- Y₃PSb₂(100) surface in I4/mmm, no. 139, t_film = 6.3 Å: DFT (PBEsol) D(E) averaged from about 0.2 eV below to about 0.2 eV above E_F 0.519 states/eV per atom
- Ga₈P₃As₅ in P2, no. 3, neutral vacant arsenic site (VAs) (site 2 of 3), 32 atoms/cell: HSE06 hybrid DFT calculated largest gap near E_F 0.801 eV, calculated occupied-unoccupied gap 0.000 eV
- BaMg₆Ag₂ in P4/mmm, no. 123, neutral vacant silver site (VAg), 36 atoms per supercell, pure elements as reference: r2SCAN+SOC (remark: doubtful: it includes the strain energy of another functional's geometry) formation energy 0.89 eV
- VFePtPd(100) surface in I-4m2, no. 119, t_film = 7.5 Å: r2SCAN meta-GGA (remark: doubtful) D(E) averaged from about 0.2 eV below to about 0.2 eV above E_F 0.849 states/eV per atom, spin polarisation of the electronic states near the Fermi level -31.70 %, maximum site-projected spin moment 3.299 μ_B
- Sr₂ZnO₃(001) surface in C2/c, no. 15, t_film = 11.8 Å: DFT-LDA calculated minimum vertical band gap 2.141 eV
- M'-type YTaO₄, substitutional strontium impurity at the yttrium site (SrY), 1 out of 4: DFT (PBEsol) substitution energy 4.46 eV
- NbS in P3m1, no. 156, substitutional vanadium impurity at the niobium site, 1 out of 18: DFT (PBEsol) substitution energy 0.23 eV
- Au₁₃Ag₃ in Amm2, no. 38, neutral vacant gold site (VAu) (site 1 of 7), 32 atoms/cell: r2SCAN meta-GGA average outward displacement of the defect's nearest neighbors -0.057 Å, largest atomic shift in the host crystal 0.080 Å